Calculated properties

Q: What does DFT-r2SCAN give for NaFe12Sb6 (space group P-31m)?
A: The largest atomic moment is 2.74 μB, the magnetisation is 1.12 T, the size of the spin polarisation at Fermi level is 35 % and the lead of parallel spins over the best other order is 17 meV per magnetic atom.

Task: estimate the r2SCAN+U+rVV10 result for MoMn₅O₁₃ (space group P3̄, No. 147) (remark: the magnetic order is undecided).
Answer: largest atomic moment 2.71 μB, magnetisation 0.74 T and lead of parallel spins over the best other order 0.0 meV per magnetic atom

Q: What does DFT-r2SCAN give for Rh₂Ni₃Ca (space group P6/mmm, No. 191)?
A: The largest atomic moment is 0.84 μB, the magnetisation is 0.50 T, the size of the spin polarisation at Fermi level is 66 % and the lead of parallel spins over the best other order is 23.5 meV per magnetic atom.

Task: estimate the DFT-r2SCAN result for V₂₇NbS₄₈ (space group C2/m, No. 12).
Answer: largest atomic moment 1.77 μB, magnetisation 0.38 T, size of the spin polarisation at Fermi level 100 % and lead of parallel spins over the best other order 5.8 meV per magnetic atom

Q: What does DFT-r2SCAN give for W₂Co₂Cs₄N₇ (space group P1̄, No. 2) (remark: the magnetic order is undecided)?
A: The largest atomic moment is 2.14 μB and the magnetisation is 0.00 T.

Task: estimate the DFT-r2SCAN result for datolite-type GdGeBO₅ (remark: the magnetic order is undecided).
Answer: largest atomic moment 6.87 μB, magnetisation 0.00 T and lead of parallel spins over the best other order 0.0 meV per magnetic atom

Task: estimate the DFT-r2SCAN result for LaCa₅Ge₃ (space group Imm2, No. 44).
Answer: largest atomic moment 0.03 μB, magnetisation 0.01 T and size of the spin polarisation at Fermi level 7 %

Q: What does DFT-r2SCAN give for Au₃Co₂Ti₃ (space group P4/mmm, No. 123) (remark: the magnetic order is undecided)?
A: The largest atomic moment is 1.35 μB, the magnetisation is 0.00 T, the size of the spin polarisation at Fermi level is 0.00 % and the lead of parallel spins over the best other order is 0.0 meV per magnetic atom.

Task: estimate the DFT-r2SCAN result for Ba16GdSc15O40 (space group Pm) (remark: the magnetic order is undecided).
Answer: largest atomic moment 6.77 μB, magnetisation 0.07 T and lead of parallel spins over the best other order 0.0 meV per magnetic atom

Q: What does r2SCAN+rVV10 give for TiNb6Se13 (space group P21/m) (remark: the magnetic order is undecided)?
A: The largest atomic moment is 0.34 μB, the magnetisation is 0.00 T, the size of the spin polarisation at Fermi level is 4 % and the lead of parallel spins over the best other order is -6 meV per magnetic atom.

Q: What does DFT-r2SCAN give for Ni₂Y₅IF (space group I4/mcm, No. 140) (remark: the magnetic order is undecided)?
A: The largest atomic moment is 0.08 μB, the magnetisation is 0.04 T and the size of the spin polarisation at Fermi level is 17 %.

Q: What does DFT-HSE06 give for Co₄B₆O₁₃ (space group I4̄3m, No. 217)?
A: The largest atomic moment is 2.53 μB, the magnetisation is 0.00 T and the lead of parallel spins over the best other order is -13 meV per magnetic atom.